BiMnSe3 (space group #11) / hybrid DFT (HSE06) / density of states within about 0.2 eV of the Fermi level: 0.264 states/eV per atom / spin polarisation near the Fermi level: 53.74 % / largest spin moment on one atom: 3.913 μB
Co5GeSi4 (space group #83) / DFT (LDA) / density of states within about 0.2 eV of the Fermi level: 0.672 states/eV per atom
Sc2SeS(11-20) surface (space group #160), 9.1 Å film / DFT-PBEsol / density of states within about 0.2 eV of the Fermi level: 0.639 states/eV per atom
Y2SiSe (space group R-3m), (11-20) surface, 8.1 Å film / DFT (r2SCAN) / density of states within about 0.2 eV of the Fermi level: 0.314 states/eV per atom
Au5Cu (space group P-62m), (10-10) surface, 8.5 Å film / r2SCAN+SOC (remark: doubtful) / density of states within about 0.2 eV of the Fermi level: 0.290 states/eV per atom
IrPdGe2(100) surface (space group #31), 10.9 Å film / DFT (LDA) / density of states within about 0.2 eV of the Fermi level: 0.358 states/eV per atom
Nb6Mo (space group #12) / SOGGA / density of states within about 0.2 eV of the Fermi level: 1.253 states/eV per atom
YCo2Ga2 (space group I4/mmm) / DFT (LDA) / density of states within about 0.2 eV of the Fermi level: 0.594 states/eV per atom
NiCu2Zn3 (space group #123) / MS1 / density of states within about 0.2 eV of the Fermi level: 0.337 states/eV per atom
Pd8Cu(110) surface (space group #139), 17.3 Å film / OFR2 / density of states within about 0.2 eV of the Fermi level: 1.646 states/eV per atom
CuIn(100) surface (space group #87), 9.4 Å film / DFT-PBEsol / density of states within about 0.2 eV of the Fermi level: 0.427 states/eV per atom
Zr6AlN (space group R-3), (11-20) surface, 4.2 Å film / DFT-PBEsol / density of states within about 0.2 eV of the Fermi level: 1.272 states/eV per atom
TiCrN (space group P4/nmm), (100) surface, 4.4 Å film / DFT (r2SCAN) (remark: doubtful) / density of states within about 0.2 eV of the Fermi level: 0.534 states/eV per atom / spin polarisation near the Fermi level: 36.46 % / largest spin moment on one atom: 2.704 μB
VO (space group P4/nmm), (100) surface, 4.2 Å film / DFT (r2SCAN) / density of states within about 0.2 eV of the Fermi level: 0.858 states/eV per atom
CeAu4Zn2(100) surface (space group #139), 6.9 Å film / mBEEF / density of states within about 0.2 eV of the Fermi level: 0.617 states/eV per atom / spin polarisation near the Fermi level: 43.09 % / largest spin moment on one atom: 1.047 μB
Mg2PdAl(0001) surface (space group #194), 17.2 Å film / r2SCAN+SOC / density of states within about 0.2 eV of the Fermi level: 0.306 states/eV per atom